harmonic transition-state theory on rev-vdW-DF2 gives the reaction SiHI* → SiI* + H* on Si-terminated MnP-type RhSi(011) (axes b < a < c) (remark: this method missed its lab check on barriers) a log10 of the forward rate constant in s⁻¹ (200 °C) of 10.1, a log10 of the forward rate constant in s⁻¹ (300 °C) of 10.5, a log10 of the forward rate constant in s⁻¹ (400 °C) of 10.9 and a log10 of the backward rate constant in s⁻¹ (300 °C, per site at unit coverages) of 11.7. harmonic transition-state theory on r2SCAN+rVV10//rev-vdW-DF2 gives N₂H₄(ads) → NH₂NH(ads) + H(ads) on the Ru(0001) surface (remark: the same calculation in rev-vdW-DF2 missed its lab check on barriers) a log10 of the forward rate constant in s⁻¹ (200 °C) of 5.6, a log10 of the forward rate constant in s⁻¹ (300 °C) of 7.0, a log10 of the forward rate constant in s⁻¹ (400 °C) of 7.9, a log10 of the backward rate constant in s⁻¹ (300 °C, per site at unit coverages) of -0.7 and a log10 of the reaction probability per collision from the gas (300 °C) of 0.0. harmonic transition-state theory on RPBE//rev-vdW-DF2 predicts that SiHN(CH₃)₂* dissociation into N(CH₃)₂* and SiH* on the Ni/Si-terminated NiSi(111) surface has a log10 of the forward rate constant in s⁻¹ (200 °C) of 13.0, a log10 of the forward rate constant in s⁻¹ (300 °C) of 13.1, a log10 of the forward rate constant in s⁻¹ (400 °C) of 13.1 and a log10 of the backward rate constant in s⁻¹ (300 °C, per site at unit coverages) of 5.4. harmonic transition-state theory on RPBE//rev-vdW-DF2 predicts that the elementary step cyclo[CCH(O)CHCHCHCH]* + O* -> cyclo[CCCH(O)CHCHCH]* + OH* on the Rh(211) surface has a log10 of the forward rate constant in s⁻¹ (200 °C, per site at unit coverages) of 3.2, a log10 of the forward rate constant in s⁻¹ (300 °C, per site at unit coverages) of 5.0, a log10 of the forward rate constant in s⁻¹ (400 °C, per site at unit coverages) of 6.2 and a log10 of the backward rate constant in s⁻¹ (300 °C, per site at unit coverages) of 1.8. harmonic transition-state theory on optB88-vdW//rev-vdW-DF2 gives the reaction AlH(CH3)* → Al(CH3)* + H* on Al-terminated γ-TiAl(110) (remark: the same calculation in rev-vdW-DF2 missed its lab check on barriers; no saddle, as the path falls straight to the products) a log10 of the forward rate constant in s⁻¹ (200 °C) of 12.3, a log10 of the forward rate constant in s⁻¹ (300 °C) of 12.4, a log10 of the forward rate constant in s⁻¹ (400 °C) of 12.5 and a log10 of the backward rate constant in s⁻¹ (300 °C, per site at unit coverages) of 7.6. harmonic transition-state theory on r2SCAN+rVV10//rev-vdW-DF2 gives the reaction Zn(dmap)* → Zn* + dmap* on Ni(111) (dmap: 1-dimethylamino-2-propoxide) (remark: the same calculation in rev-vdW-DF2 missed its lab check on barriers) a log10 of the forward rate constant in s⁻¹ (200 °C) of 5.8, a log10 of the forward rate constant in s⁻¹ (300 °C) of 7.0, a log10 of the forward rate constant in s⁻¹ (400 °C) of 7.9 and a log10 of the backward rate constant in s⁻¹ (300 °C, per site at unit coverages) of 6.8. harmonic transition-state theory on RPBE//rev-vdW-DF2 predicts that the reaction CH3C(C)CH* → CH3CC* + CH* on Si-terminated Mo3Si(110) has a log10 of the forward rate constant in s⁻¹ (200 °C) of -2.8, a log10 of the forward rate constant in s⁻¹ (300 °C) of 0.1, a log10 of the forward rate constant in s⁻¹ (400 °C) of 2.1 and a log10 of the backward rate constant in s⁻¹ (300 °C, per site at unit coverages) of 8.0. harmonic transition-state theory on rev-vdW-DF2 predicts that AlHCl₂(ads) → AlHCl(ads) + Cl(ads) on the Mo(110) surface (remark: this method missed its lab check on barriers; no saddle was found on the path) has a log10 of the forward rate constant in s⁻¹ (200 °C) of 13.0, a log10 of the forward rate constant in s⁻¹ (300 °C) of 13.1, a log10 of the forward rate constant in s⁻¹ (400 °C) of 13.1, a log10 of the backward rate constant in s⁻¹ (300 °C, per site at unit coverages) of 6.7 and a log10 of the reaction probability per collision from the gas (300 °C) of 0.0. harmonic transition-state theory on rev-vdW-DF2 gives the reaction Rh(CH3C(O)CC(CH3)O)(acac)2* → Rh(acac)2* + CH3C(O)CC(CH3)O* on Al/Rh-terminated RhAl(110) (acac: acetylacetonate) (remark: this method missed its lab check on barriers; the surface itself rearranges; close to its periodic image, so may depend on the cell's size; the barrier may be too low, as DFT didn't follow the whole path; the barrier may be far too high, as the path may not begin at the reactant's lowest pose; the saddle is mainly another motion than the bond's breaking) a log10 of the forward rate constant in s⁻¹ (200 °C) of 4.7, a log10 of the forward rate constant in s⁻¹ (300 °C) of 6.9 and a log10 of the forward rate constant in s⁻¹ (400 °C) of 8.4. harmonic transition-state theory on RPBE//rev-vdW-DF2 predicts that the dissociation step Mo(CO)₃(a) → Mo(CO)₂(a) + CO(a) on the Si-terminated (10-11) slab of hexagonal MoSi₂ (remark: no saddle, and the path may rise further) has a log10 of the forward rate constant in s⁻¹ (200 °C) of 4.9, a log10 of the forward rate constant in s⁻¹ (300 °C) of 6.4 and a log10 of the forward rate constant in s⁻¹ (400 °C) of 7.4. harmonic transition-state theory on r2SCAN+rVV10//rev-vdW-DF2 predicts that the reaction CH2NH2* → CHNH2* + H* on Al-terminated Al3Ti(110) (remark: the same calculation in rev-vdW-DF2 missed its lab check on barriers) has a log10 of the forward rate constant in s⁻¹ (200 °C) of 3.3, a log10 of the forward rate constant in s⁻¹ (300 °C) of 4.9, a log10 of the forward rate constant in s⁻¹ (400 °C) of 6.1 and a log10 of the backward rate constant in s⁻¹ (300 °C, per site at unit coverages) of 10.6. harmonic transition-state theory on r2SCAN+rVV10//rev-vdW-DF2 gives the reaction HCOOH* → CHOH* + O* on Ir(111) (remark: the same calculation in rev-vdW-DF2 missed its lab check on barriers) a log10 of the forward rate constant in s⁻¹ (200 °C) of 2.2, a log10 of the forward rate constant in s⁻¹ (300 °C) of 3.9, a log10 of the forward rate constant in s⁻¹ (400 °C) of 5.1, a log10 of the backward rate constant in s⁻¹ (300 °C, per site at unit coverages) of 4.9 and a log10 of the reaction probability per collision from the gas (300 °C) of -4.6.